{"formula": "V2OH2F2", "sg": "C2/c", "xc": "HISS", "remark": "doubtful", "me* [m_0]": 2.51}
{"formula": "Ga3RhSc2(10-10)", "sg": "P6_3/mmc", "case": "9.1 Å thin film", "xc": "DFT (PBEsol)", "surface energy γ [J/m²]": 1.37}
{"formula": "Nb3Ti2N5(100)", "sg": "C2/m", "case": "10.2 Å thin film", "xc": "mBEEF", "remark": "doubtful: it includes the strain energy of another functional's geometry", "surface energy γ [J/m²]": 1.37}
{"formula": "ScAuZnIn", "sg": "F-43m", "case": "Cu substituting for Zn, 1 in 8", "xc": "PET-MAD-S 1.6 (machine-learned potential)", "substitution energy [eV]": -0.03}
{"formula": "Pd4BaB", "sg": "Pnma", "case": "Pt substitutional on Pd (Pt(Pd)) (11-fold site), 1 out of 16", "xc": "r2SCAN+SOC", "D(E) averaged from about 0.4 eV below to about 0.4 eV above EF [states/eV per atom]": 0.282}
{"formula": "CaZnO2", "sg": "Pnma", "xc": "r2SCAN meta-GGA", "theoretical max. energy gap near EF [eV]": 2.676, "theoretical occupied-unoccupied gap [eV]": 2.676}
{"formula": "Ti2WHfC4", "sg": "R-3m", "xc": "HISS", "D(E) averaged from about 0.4 eV below to about 0.4 eV above EF [states/eV per atom]": 0.178}
{"formula": "Sn2PtPd2", "sg": "Cmc2_1", "xc": "PET-OMat-S (machine-learned potential)", "bulk elastic modulus [GPa]": 124}
{"formula": "ordered Hf0.5Zr1.5S3(010)", "sg": "C2/m", "case": "5.3 Å thin film", "xc": "HSE06 hybrid DFT", "D(E) averaged from about 0.2 eV below to about 0.2 eV above EF [states/eV per atom]": 0.214}
{"formula": "K2PdSe2", "sg": "Immm", "case": "neutral Se vacancy, 35-atom cell, from the pure elements", "xc": "r2SCAN+rVV10", "defect formation energy [eV]": 2.78}
{"formula": "Pd5PtLa8", "sg": "I-4", "case": "neutral La vacancy (V(La)) (next to 2 Pd and 1 Pt), supercell of 28 atoms", "xc": "r2SCAN+SOC", "D(E) averaged from about 0.4 eV below to about 0.4 eV above EF [states/eV per atom]": 0.875}
{"formula": "TaW", "sg": "P-1", "case": "(100) surface, 10.5 Å film", "xc": "mBEEF", "work function φ [eV]": 3.91}